Q: What does DFT-PBEsol give for the band of the antisymmetric C-H stretch of CH3 bonded to N (the lower in wavenumber of 2 such; 2 modes per cell) at the reacting site before the step N-Hf(NH2)(NEtMe)2* + NH3 → N-Hf(NH2)2(NEtMe)* + HNEtMe (earlier: Hf(NEtMe)4 binds at N-H and loses NEtMe as HNEtMe, then NH3 replaces the grafted group's NEtMe with NH2, releasing HNEtMe) on β-Si<sub>3</sub>N<sub>4</sub>(0001) with surface densities of 6.0 nm⁻² for NH<sub>2</sub> and 6.0 nm⁻² for NH (slab model with a cell area of 1.5 nm²) (remark: not checked against measurements; rough, from few k-points)?
A: The in-plane IR intensity per cell (x + y) is 57 km/mol.

Task: estimate the DFT-PBEsol result for the band of the Si-H stretch of SiH2 bonded to Cl and Ge (the higher in wavenumber of 2 such; one mode per cell) at the reacting site after the step SiH2Cl2(g) → SiH2Cl* + Cl* (at two bonded surface atoms (bare Si and bare Ge)) on otherwise hydrogen-terminated Si(110) surface (slab model with a cell area of 1.3 nm²) (remark: not checked against measurements; the product may have lower forms).
Answer: surface-normal component of the infrared intensity per cell 0.8 km/mol

Task: estimate the r2SCAN+rVV10 result for the band of the O-H stretch of hydrogen-bonded OH bonded to Si (one mode per cell) at the reacting site after the step O-Mo(NMe2)3* → O-MoH(NMe2)2* + MeN=CH2 (earlier: Mo(NMe2)4 binds at O-H and loses NMe2 as HNMe2) on α-cristobalite SiO2(101) with 4.9 single silanols per nm² (1.6 nm² cell) (remark: not checked against measurements; the product may have lower forms).
Answer: surface-normal component of the infrared intensity per cell 240 km/mol

Task: estimate the rev-vdW-DF2 result for the band of the O-H stretch of OH bonded to Ga and In (one mode per cell) at the reacting site before the step O-H* + Si2Cl6 → O-Si(SiCl3)Cl2* + HCl (SiCl3 = trichlorosilyl) on amorphous InGaZnO4 with 6.9 OH per nm² (1.2 nm² cell) (remark: not checked against measurements; one small patch, and a learned potential made the glass).
Answer: surface-normal component of the infrared intensity per cell 11 km/mol

Q: What does r2SCAN+rVV10 give for the band of the symmetric stretch of H bonded to Mo and Si (mixed with the antisymmetric stretch of H bonded to Mo and Si; 2 modes per cell) at the reacting site before the step Cl* + SiH3* → SiH3Cl (earlier: SiH3Cl dissociates at its bond to Cl) on Mo(110) (clean) (slab model with a cell area of 1.1 nm²) (remark: not checked against measurements)?
A: The surface-normal component of the infrared intensity per cell is 20 km/mol.

Task: estimate the DFT-PBEsol result for the band of the antisymmetric Cu-O stretch of O bonded to three Cu (2 modes per cell) at the reacting site after the step RuO4 → RuO3* + O* on Cu(111) (clean) (slab model with a cell area of 0.9 nm²) (remark: not checked against measurements; the product may have lower forms).
Answer: surface-normal component of the infrared intensity per cell 0.0 km/mol

Task: estimate the r2SCAN+rVV10 result for the band of the skeletal bend at CH bonded to two C and two Ru (mixed with the skeletal bend at CH bonded to two C and Ru; Ru-C stretch of CH bonded to two C and Ru; one mode per cell) at the reacting site before the step C5H5* → C5H4* + H* (earlier: Cp is adsorbed alone) on Ru(0001) (clean) (slab model with a cell area of 1.0 nm²) (remark: not checked against measurements).
Answer: surface-normal component of the infrared intensity per cell 0.0 km/mol

Task: estimate the r2SCAN+rVV10 result for the band of the bend of SiH bonded to three Ge (2 modes per cell) at the reacting site before the step Si-H* + SiMe3(NMe2) → Si-SiMe3* + HNMe2 on H-passivated Si<sub>0.5</sub>Ge<sub>0.5</sub>(100)-2×1 surface with one H atom per dimer atom (slab model with a cell area of 1.2 nm²) (remark: not checked against measurements; one random arrangement of the alloy).
Answer: surface-normal component of the infrared intensity per cell 0.3 km/mol

Task: estimate the r2SCAN+rVV10 result for the band of the O-H stretch of OH bonded to two Hf (3 modes per cell) at the reacting site before the step O-H* + O-Hf(OH)3* → (O)2Hf(OH)2* + H2O (earlier: HfCl4 binds at O-H and loses Cl as HCl, then H2O replaces the grafted group's Cl with OH, releasing HCl (three times)) on hydroxylated (-111) face of monoclinic-phase HfO<sub>2</sub> with singly coordinated OH at 2.3 nm⁻² and bridging OH at 2.3 nm⁻² (slab model with a cell area of 1.3 nm²) (remark: not checked against measurements).
Answer: surface-normal component of the infrared intensity per cell 5.6 km/mol

Task: estimate the DFT-PBEsol result for the band of the antisymmetric Si-C stretch of CH3 bonded to Si (mixed with the rock of CH3 bonded to Si; the higher in wavenumber of 2 such; 2 modes per cell) at the reacting site after the step SiMe3(NMe2) → SiMe3* + NMe2* on GaN(10-10), clean surface (slab model with a cell area of 1.0 nm²) (remark: not checked against measurements; the product may have lower forms).
Answer: surface-normal component of the infrared intensity per cell 0.1 km/mol

Task: estimate the DFT-PBEsol result for the band of the antisymmetric Ru-Al stretch of Al bonded to eight Al and Ru (mixed with the motion of the slab's own bonds; one mode per cell) at the reacting site after the step RuCp2 → Ru(C5H5)* + C5H5* on Al(111) (clean) (slab model with a cell area of 1.1 nm²) (remark: not checked against measurements; the product may have lower forms; less sure, as it couples to atoms that were held).
Answer: surface-normal component of the infrared intensity per cell 0.0 km/mol